First-principles data

At the r2SCAN+rVV10 shifted to the HSE06 gap level, Rb3SiTe3 (C2/m) shows a principal refractive index at 589 nm (axis inclined 51° to c) of 2.27, an index of refraction for b-polarized light (589 nm) of 2.37 and a n (λ = 589 nm, E at 25° to a) of 2.39.
At the r2SCAN+rVV10 shifted to the HSE06 gap level, Sr2MgSe3 (Pnma) shows a refractive index along the a axis at 589 nm of 2.34, an index of refraction for b-polarized light (589 nm) of 2.32 and a refractive index n in the crystallographic c direction at λ = 589 nm of 2.34.
At the r2SCAN shifted to the HSE06 gap level, Zr$_{2}$CrTl$_{2}$S$_{6}$ (C2/m, No. 12) shows a RI at 589 nm (almost normal to the bc plane) of 2.25, an index of refraction for b-polarized light (589 nm) of 2.62 and a principal refractive index at 589 nm (axis inclined 8° to c) of 2.77.
At the r2SCAN+rVV10 shifted to the HSE06 gap level, C$_{6}$H$_{4}$Cl$_{2}$ (P2$_{1}$/c, No. 14) shows a n (λ = 589 nm, E at 9° to a) of 1.64, an index of refraction for b-polarized light (589 nm) of 1.89 and a refractive index at 589 nm approximately along c* of 2.00.
According to r2SCAN+rVV10 shifted to the HSE06 gap, MgAl2Se4 (R-3m) has an ordinary index n$_{o}$ at 589 nm (E ⊥ c) of 2.45 and a refractive index n in the crystallographic c direction at λ = 589 nm of 2.53.
At the r2SCAN+rVV10 shifted to the HSE06 gap level, C$_{26}$H$_{18}$Cl$_{6}$N$_{2}$O$_{2}$ (P-1, No. 2) shows a principal refractive index at 589 nm (axis inclined 42° to c) of 1.61, a n(589 nm) at 6° from the b axis of 1.94 and a n (λ = 589 nm, E at 36° to a) of 2.65.
According to r2SCAN shifted to the HSE06 gap, SrMgSnP$_{2}$O$_{8}$ (P-1, No. 2) has a n(589 nm) at 36° from the b axis of 1.73, a principal refractive index at 589 nm (axis inclined 37° to c) of 1.74 and a n (λ = 589 nm, E at 36° to a) of 1.77.
At the r2SCAN+rVV10 shifted to the HSE06 gap level, CdSrSbBr (R-3m, No. 166) shows an ordinary index n$_{o}$ at 589 nm (E ⊥ c) of 3.37 and a refractive index n in the crystallographic c direction at λ = 589 nm of 2.96.
At the r2SCAN shifted to the HSE06 gap level, CuTb2LiO2Se2 (P-4m2, tetragonal) shows an ordinary index n$_{o}$ at 589 nm (E ⊥ c) of 2.60 and a refractive index n in the crystallographic c direction at λ = 589 nm of 2.47.
At the r2SCAN+U shifted to the HSE06 gap level, CrErTeO$_{6}$ (P-31c, No. 163) shows an ordinary index n$_{o}$ at 589 nm (E ⊥ c) of 2.00 and a refractive index n in the crystallographic c direction at λ = 589 nm of 1.91.
According to r2SCAN+rVV10 shifted to the HSE06 gap, CsAuSe (Cmcm) has a refractive index along the a axis at 589 nm of 2.05, an index of refraction for b-polarized light (589 nm) of 2.40 and a refractive index n in the crystallographic c direction at λ = 589 nm of 2.51.
At the r2SCAN+rVV10 shifted to the HSE06 gap level, TlCuAsBr6 (C2) shows a n (λ = 589 nm, E at 37° to a) of 2.31, a principal refractive index at 589 nm (axis inclined 52° to c) of 2.49 and a n(589 nm) at 17° from the b axis of 2.61.
According to r2SCAN shifted to the HSE06 gap, Ta$_{2}$GdKO$_{7}$ (P4/mmm, No. 123) has an ordinary index n$_{o}$ at 589 nm (E ⊥ c) of 1.97 and a refractive index n in the crystallographic c direction at λ = 589 nm of 2.01.
According to r2SCAN shifted to the HSE06 gap, CsIrP$_{2}$O$_{8}$ (C2/m, No. 12) has a n(589 nm) at 10° from the b axis of 4.43, a n (λ = 589 nm, E at 36° to a) of 2.12 and a principal refractive index at 589 nm (axis inclined 28° to c) of 2.44.
At the r2SCAN shifted to the HSE06 gap level, Ag$_{2}$SbO$_{4}$ (P4$_{1}$22, No. 91) shows an ordinary index n$_{o}$ at 589 nm (E ⊥ c) of 2.16 and a refractive index n in the crystallographic c direction at λ = 589 nm of 4.18.
According to r2SCAN+rVV10 shifted to the HSE06 gap, BiNa$_{2}$Rb$_{4}$Sb (P-6m2, No. 187) has an ordinary index n$_{o}$ at 589 nm (E ⊥ c) of 3.20 and a refractive index n in the crystallographic c direction at λ = 589 nm of 3.27.